First-principles data

formula & system & theory & remark & result \\
\hline
SiHCl3 adsorbed on Si-terminated TaSi2(10-12) & - & rev-vdW-DF2 & this method missed its lab check; some starts fell apart, so it may be short-lived & adsorption energy (negative if bound) -0.40 eV; formation energy (against HCl(g), SiH4(g) and H2(g)) -2.82 eV \\
hydroxylated bixbyite Y$_2$O$_3$(111) (3.1 bridging OH per nm²) with adsorbed N$_2$O & intact molecule, surface coverage 0.52 nm^-2 & ωB97M-V//r²SCAN+rVV10 & not checked against measurements & adsorption energy (negative if bound) -0.38 eV \\
hexafluorobutadiene adsorbed on α-cristobalite SiO2(101) with 4.9 single silanols per nm² & coverage 0.61 per nm², intact & RPBE-D3//r²SCAN+rVV10 & the same calculation in r2SCAN+rVV10 missed its lab check & adsorption energy (negative if bound) -0.34 eV \\
H$_2$Se/Co(0001), clean surface & intact molecule, surface coverage 1.19 nm^-2 & r²SCAN+rVV10 & this method missed its lab check; a lower site may have been missed; at best metastable, as a reacted form is lower in r2SCAN+rVV10 & adsorption energy (negative if bound) -0.73 eV \\
PH$_3$ on a Si(100)-(2×1) slab whose dimers each hold one OH and one H, with all OH on the same side of the row & intact molecule, surface coverage 0.85 nm^-2 & r²SCAN+rVV10 & not checked against measurements & adsorption energy (negative if bound) -0.32 eV \\
Ru(C6H6)(chd) adsorbed on Ru(0001) precovered with 10.1 H per nm² & 1.59 nm² cell, chd: 1,3-cyclohexadiene & r²SCAN+rVV10//rev-vdW-DF2 & the same calculation in rev-vdW-DF2 missed its lab check on clean surfaces; the search may have missed a lower arrangement of the layer & adsorption energy (negative if bound) -1.83 eV; change in adsorption energy from the clean surface (positive if weaker) 0.32 eV \\
bare 4H-SiC(11-20) with adsorbed TiCl$_4$ & intact molecule, surface coverage 0.93 nm^-2 & RPA@PBEsol//r²SCAN+rVV10 & not checked against measurements & adsorption energy (negative if bound) -2.88 eV \\
SiCl$_4$/W(110), clean surface & intact molecule, surface coverage 0.88 nm^-2 & rev-vdW-DF2 & the same calculation in r2SCAN+rVV10 missed its lab check; at best metastable, as a reacted form is lower in r2SCAN+rVV10 & adsorption energy (negative if bound) -0.59 eV \\
atomic H adsorbed on fluorinated rutile TiO2(110), with 5.2 terminal F and 5.2 bridging F per nm² & adsorbate loading of 0.87 per nm² & rev-vdW-DF2//r²SCAN+rVV10 & not checked against measurements; a self-trapped state could be lower; the gap nearly closes, so it's sensitive to the cell and method; depends on the slab's thickness; the surface is metastable, as it has a lower form & adsorption energy (negative if bound) -2.94 eV; adsorption energy (against half a free H2 molecule) -0.51 eV \\
H$_2$S adsorbed on a fluorinated α-Al$_2$O$_3$(0001) surface bearing 5.1 terminal F/nm² and 5.1 bridging F/nm² & intact molecule, surface coverage 0.73 nm^-2 & ωB97M-V//r²SCAN+rVV10 & not checked against measurements & adsorption energy (negative if bound) -0.64 eV \\
Ge(100)-(2×1) with one H on each dimer atom and adsorbed Si$_2$H$_6$ & intact molecule, surface coverage 0.78 nm^-2 & RPBE-D3//r²SCAN+rVV10 & not checked against measurements & adsorption energy (negative if bound) -0.31 eV \\
hydroxylated bixbyite In$_2$O$_3$(111) (3.4 bridging OH per nm²) with adsorbed NH$_3$ & intact molecule, surface coverage 0.56 nm^-2 & RPA+rSE@PBEsol//r²SCAN+rVV10 & not checked against measurements & adsorption energy (negative if bound) -1.04 eV \\